First-principles data

* Sr2Te7O16 (space group P3): HSE enthalpy of formation -1.2 eV atom⁻¹
* LaIrSb3 (space group Pbcm, No. 57), (102) slab: r²SCAN work function 4.1 eV
* YB2C2 (space group I4/mcm, No. 140): r²SCAN average volume per atom 10 Å^3/atom
* ZrPtSi (space group F-43m): TASK calculated min. direct gap minus Eg (TASK mGGA) 0.84 eV